Calculated properties

Formula & Symmetry & System & Method & Remark & Magnetization M [μ_B/atom] \\
\hline
RhCo3 & Pm-3m & - & DFT (PBE) & - & 1.47 \\
NiCoIn & P6$_3$/mmc, hexagonal & - & WC & - & 0.32 \\
VZrS$_2$Se$_2$ & P3m1, trigonal & - & DFT (r2SCAN) & - & 0.17 \\
Fe$_3$Ni$_4$Hg & Pmmm, orthorhombic & - & vdW-DF-cx & - & 1.30 \\
NiPd & R-3m & - & DFT (PBEsol) & - & 0.52 \\
Fe$_2$CoNiB$_4$ & Pm, monoclinic & - & DFT (PBEsol) & - & 0.13 \\
CoIr$_2$RuSi$_4$ & Pm, monoclinic & at 6 GPa & DFT (r2SCAN) & - & 0.05 \\
GdCrTeO$_6$ & P$\bar{3}$1c, trigonal & - & PBE+U & - & 1.11 \\
CrN & I4/mmm, tetragonal & uniaxial strain ∥ [001]: +2% & r2SCAN+rVV10 & - & 0.00 \\
cubic K$_2$ReBr$_6$ & - & biaxial ε$_∥$ = +2.4%, (001) plane & DFT (r2SCAN) & not the ground state & 0.33 \\
RbAlVO$_4$ & Cm, monoclinic & - & PBE+U & - & 0.00 \\
LiVS$_2$ & P$\bar{3}$m1, trigonal & - & DFT (r2SCAN) & not the ground state & 0.50 \\
Mn$_2$Pt$_3$Ni$_3$ & P4mm, tetragonal & - & DFT (LDA) & - & 1.06 \\
VNbO$_4$ & Cmmm, orthorhombic & - & LDA (VWN) & - & 0.29 \\
Hf$_2$NbVGa$_{12}$ & P4mm, tetragonal & - & DFT (PBE) & - & 0.07 \\
CrTiWN$_3$ & P$\bar{3}$m1, trigonal & - & WC & - & 0.34 \\
Zn$_{2}$Pd$_{2}$Sm & I4/mmm & - & DFT (r2SCAN) & - & 1.20 \\
Co4InGe & P-6m2 & - & DFT (PBE) & - & 0.67 \\
Bi2MnFeO6 & P4/mmm & - & DFT (PBE) & - & 0.65 \\
VFe$_6$Co$_5$ & Cmmm, orthorhombic & sheared by +6.75% between the [100] and [010] axes & DFT (PBE) & doubtful & 1.91 \\
FeAl2B6 & R-3m & - & DFT (r2SCAN) & - & 0.26 \\
Y$_2$Co$_3$P$_4$ & Ibam, orthorhombic & - & DFT (PBE) & - & 0.16 \\
RuHfSr$_{2}$O$_{6}$ & P4/mmm & - & DFT (PBE) & - & 0.20 \\
V$_5$BSi$_3$ & P6$_3$/mcm, hexagonal & - & DFT (PBE) & - & 0.00 \\